DFT results

PBE0-D3(BJ) on r2SCAN+rVV10 geometries gives one Xe atom in densified form of amorphous SiO2 (site of lowest insertion energy in one supercell, nearest atom of the unperturbed glass 2.68 Å from its center, tightest contact Xe–O 3.12 Å) (remark: not checked against measurements; the glass is a bond-switching model) a solution energy E_sol (gas-phase reference, negative = bound) of 0.08 eV.
r2SCAN gives ruthenium incorporated on the aluminum sublattice in Al3Sc (Pm-3m, No. 221) (chemical-potential range limited by precipitation of the pure elements or by vacancies forming spontaneously, without other compounds as competing phases) (remark: not checked against measurements) a defect formation energy of dissolved Ru, Al-rich chemical potentials, bulk Ru reference of -0.56 eV and a defect formation energy of dissolved Ru, Sc-rich chemical potentials, bulk Ru reference of -1.22 eV.
PBEsol on rescaled r2SCAN geometries gives one O atom captured by the Ta monovacancy in Ta2N (P-31m, No. 162) (vacancy creation plus O insertion beside 5 Ta and 2 N, H2O dissociating to supply O and give off H2, removed Ta at the pure element's chemical potential) (remark: not checked against measurements) a solution energy without ZPE correction of 2.07 eV and a heat of solution with the ZPE correction calculated in r2SCAN of 1.86 eV.
r2SCAN+rVV10 on rescaled r2SCAN geometries predicts that nitrogen at an interstitial site in Nb (Im-3m, No. 229) (lowest-energy site, N coordinated by 6 Nb, relative to gas-phase N2) (remark: the same calculation in r2SCAN missed its lab check on heats of solution) has a solution energy without ZPE correction of -2.98 eV and a heat of solution with the ZPE correction calculated in r2SCAN of -2.96 eV.
PBEsol on r2SCAN geometries predicts that an extra Sb atom in amorphous Si2N2O (charge +1, Fermi level at mid-gap, mean over cells' lowest sites) (remark: not checked against measurements; a learned potential made the glass; the guest binds to a flaw of the glass in some cells; this method may prefer other sites) has a formation energy in the Sb-rich limit (bulk Sb reference) of 2.43 eV and a solution energy relative to a free antimony atom of -0.67 eV.
rev-vdW-DF2 on r2SCAN+rVV10 geometries predicts that one NO molecule in amorphous Si-O-C network in which 9% of the atoms are C and none are H (model stoichiometry Si42C10O64) (site of lowest insertion energy in one supercell, nearest atom of the unperturbed glass 3.09 Å from its center, tightest contact N–O 2.87 Å) (remark: not checked against measurements; the glass is a bond-switching model; the search can miss sites where the gas takes an electron or reacts) has a solution energy E_sol (gas-phase reference, negative = bound) of -0.33 eV.
r2SCAN gives one Cl atom captured by the Al monovacancy in PtAl2 (Fm-3m, No. 225) (Cl with 4 Pt and 6 Al neighbors, incl. vacancy formation, μ_Cl from HCl with H2 released, μ_Al from pure Al) (remark: not checked against measurements) a solution energy without ZPE correction of 3.16 eV and a ZPE-corrected solution energy of 3.13 eV.
r2SCAN+rVV10 on rescaled r2SCAN geometries predicts that P trapped at a vacancy of Ni in NiAl (Pm-3m) (P next to 8 Al and 6 Ni, including the vacancy's formation, P taken from P2 gas, removed Ni referred to the pure element) (remark: not checked against measurements) has a solution energy without ZPE correction of 1.09 eV and a heat of solution with the ZPE correction calculated in r2SCAN of 1.11 eV.
r2SCAN+rVV10 predicts that one He atom in BPSG (Si28B6P4O75 model, Si:B:P = 14:3:2) (site of lowest insertion energy in one supercell, nearest atom of the unperturbed glass 2.97 Å from its center, tightest contact He–O 2.97 Å) (remark: not checked against measurements; the glass is a bond-switching model) has a solution energy E_sol (gas-phase reference, negative = bound) of -0.04 eV and a ΔZPE of dissolution of 0.02 eV.
r2SCAN on r2SCAN+rVV10 geometries gives one Ar atom in organosilicate glass (SiCOH) with CH3/Si = 1 (Si22C22O33H66 model) (site of lowest insertion energy in one supercell, nearest atom of the unperturbed glass 2.66 Å from its center, tightest contact Ar–H 2.77 Å) (remark: not checked against measurements; the glass is a bond-switching model) a solution energy E_sol (gas-phase reference, negative = bound) of -0.03 eV.
rev-vdW-DF2 on r2SCAN+rVV10 geometries predicts that one Xe atom in organosilicate glass (SiCOH) with 25% of its bridges as Si-CH2-Si (Si32C16O48H32 model) (site of lowest insertion energy in one supercell, nearest atom of the unperturbed glass 2.97 Å from its center, tightest contact Xe–H 3.07 Å) (remark: not checked against measurements; the glass is a bond-switching model) has a solution energy E_sol (gas-phase reference, negative = bound) of -0.35 eV.
PBEsol on rescaled r2SCAN geometries predicts that N at a vacancy trap site in V (Im-3m, No. 229) (N adjacent to 5 V, relative to the vacancy-free host and N2 gas) (remark: not checked against measurements; run without spin, though r2SCAN would give the crystal moments; a site further from the vacancy may bind it more) has a solution energy without ZPE correction of -0.58 eV and a heat of solution with the ZPE correction calculated in r2SCAN of -0.55 eV.
r2SCAN gives a single In impurity atom in glassy SiO2 with 1 OH group to 6 Si (in charge state +2, E_F = (E_VBM + E_CBM)/2, averaged over the most favourable site per cell) (remark: not checked against measurements; the glass is a bond-switching model) a formation energy in the In-rich limit (bulk In reference) of 2.91 eV and a solution energy relative to a free indium atom of 0.52 eV.
r2SCAN predicts that an interstitial Ga in organosilicate glass (SiCOH), CH3/Si = 1/3 (in charge state +1, E_F = (E_VBM + E_CBM)/2, averaged over the most favourable site per cell) (remark: not checked against measurements; the glass is a bond-switching model) has a formation energy in the Ga-rich limit (bulk Ga reference) of 1.36 eV and a solution energy relative to a free gallium atom of -1.48 eV.
PBEsol on r2SCAN geometries predicts that ruthenium incorporated on the titanium sublattice in Ti2AlN (P63/mmc, No. 194) (remark: not checked against measurements) has an E_sol(Ru), μ_Ru = E_bulk(Ru), μ_Ti = E_bulk(Ti) of 2.24 eV.
r2SCAN gives silver at an interstitial site in Zr (P63/mmc, No. 194) (remark: not checked against measurements) an Ag defect formation energy (reference: elemental bulk Ag) of 2.39 eV.
RPBE on r2SCAN geometries predicts that interstitial Rh in amorphous NbN (relaxed from the largest voids, site-averaged) (remark: not checked against measurements; a learned potential made the glass; the glass settled further at some sites) has a formation energy in the Rh-rich limit (bulk Rh reference) of 0.33 eV.
DD-PBE0 on r2SCAN geometries predicts that an extra Li atom in silicon-rich hydrogenated amorphous silicon nitride (SiN:H) with 13% H (charge +1, Fermi level at mid-gap, mean over cells' lowest sites) (remark: not checked against measurements; the glass is a bond-switching model) has a solution energy relative to a free lithium atom of -2.59 eV.
PBEsol on r2SCAN geometries gives interstitial Ti in amorphous NbN (relaxed from the largest voids, site-averaged) (remark: not checked against measurements; a learned potential made the glass; the glass settled further at some sites) a formation energy in the Ti-rich limit (bulk Ti reference) of -1.73 eV.
RPBE on rescaled r2SCAN geometries predicts that O trapped at a vacancy of Al in Ni3Al (Pm-3m) (O next to 4 Ni and 1 Al, including the vacancy's formation, O taken from O2 gas, removed Al referred to the pure element) (remark: not checked against measurements; run without spin, though r2SCAN would give the crystal moments) has a solution energy without ZPE correction of 2.51 eV and a heat of solution with the ZPE correction calculated in r2SCAN of 2.54 eV.
r2SCAN gives aluminum incorporated on the carbon sublattice in Mo2C (Pbcn, No. 60) (remark: not checked against measurements) a solution energy of Al relative to bulk Al and diamond of 4.83 eV.
optB86b-vdW on r2SCAN geometries gives magnesium incorporated on the nickel sublattice in NiSi (Pnma, No. 62) (chemical-potential range limited by precipitation of the pure elements or by vacancies forming spontaneously, without other compounds as competing phases) (remark: not checked against measurements) a defect formation energy of dissolved Mg, Ni-rich chemical potentials, bulk Mg reference of 2.64 eV and a defect formation energy of dissolved Mg, Si-rich chemical potentials, bulk Mg reference of 1.66 eV.
PBEsol on r2SCAN geometries gives interstitial Mo in amorphous Ta2O5 (in charge state +5, E_F = (E_VBM + E_CBM)/2, averaged over the most favourable site per cell) (remark: not checked against measurements; a learned potential made the glass) a formation energy in the Mo-rich limit (bulk Mo reference) of -1.51 eV and a solution energy relative to a free molybdenum atom of -8.63 eV.
r2SCAN+rVV10 gives one H2 molecule in OSG (SiCOH) with two methyl groups per three Si atoms (modeled as Si27C18O45H54) (site of lowest insertion energy in one supercell, nearest atom of the unperturbed glass 3.07 Å from its center, tightest contact H–O 2.88 Å) (remark: not checked against measurements; the glass is a bond-switching model) a solution energy E_sol (gas-phase reference, negative = bound) of -0.11 eV and a ΔZPE of dissolution of 0.04 eV.
HSE06 on r2SCAN geometries gives an extra Ir atom in hydrogenated amorphous silicon nitride (SiN:H) with 20% H (charge -1, Fermi level at mid-gap, mean over cells' lowest sites) (remark: not checked against measurements; the glass is a bond-switching model) a solution energy relative to a free iridium atom of -5.28 eV.
optB86b-vdW on r2SCAN geometries predicts that Co on N's site in Nb4N3 (I4/mmm) (the lowest of the inequivalent sites, rich limits set by the pure elements or spontaneous vacancies, ignoring other compounds) (remark: not checked against measurements) has a defect formation energy of dissolved Co, Nb-rich chemical potentials, bulk Co reference of 2.44 eV and a defect formation energy of dissolved Co, N-rich chemical potentials, bulk Co reference of 5.12 eV.
RPBE on r2SCAN geometries predicts that copper incorporated on the titanium sublattice in RuTi (Pm-3m, No. 221) (chemical-potential range limited by precipitation of the pure elements or by vacancies forming spontaneously, without other compounds as competing phases) (remark: not checked against measurements; may not be converged with the cell's size) has a defect formation energy of dissolved Cu, Ru-rich chemical potentials, bulk Cu reference of 0.24 eV and a defect formation energy of dissolved Cu, Ti-rich chemical potentials, bulk Cu reference of 1.72 eV.
HSE06 on r2SCAN geometries predicts that an interstitial Zn in PSG, P/Si = 0.125 (total cell charge 0, mean over cells of the lowest-energy site) (remark: not checked against measurements; the glass is a bond-switching model) has a solution energy relative to a free zinc atom of -0.03 eV.
RPBE on rescaled r2SCAN geometries predicts that chlorine at an interstitial site in TiAl3 (I4/mmm, No. 139) (most stable site, Cl next to 3 Al and 2 Ti, host Al displaced off the lattice sites, Cl taken from Cl2 gas) (remark: not checked against measurements) has a solution energy without ZPE correction of 3.79 eV and a heat of solution with the ZPE correction calculated in r2SCAN of 3.83 eV.
r2SCAN on r2SCAN+rVV10 geometries predicts that one NH3 molecule in 7 at.% F-doped silica glass (SiOF) modeled as Si36F8O68 (site of lowest insertion energy in one supercell, nearest atom of the unperturbed glass 1.19 Å from its center, tightest contact N–Si 1.97 Å) (remark: not checked against measurements; the glass is a bond-switching model) has a solution energy E_sol (gas-phase reference, negative = bound) of -0.29 eV.
PBEsol on r2SCAN geometries gives silicon incorporated on the carbon sublattice in TiC (Fm-3m, No. 225) (chemical-potential range limited by precipitation of the pure elements or by vacancies forming spontaneously, without other compounds as competing phases) (remark: not checked against measurements) a defect formation energy of dissolved Si, Ti-rich chemical potentials, bulk Si reference of 2.45 eV and a defect formation energy of dissolved Si, C-rich chemical potentials, bulk Si reference of 3.12 eV.
HSE06 on r2SCAN geometries predicts that interstitial Mo in H-free amorphous SiOC at 9% C (in charge state +3, E_F = (E_VBM + E_CBM)/2, averaged over the most favourable site per cell) (remark: not checked against measurements; the glass is a bond-switching model) has a solution energy relative to a free molybdenum atom of 1.98 eV.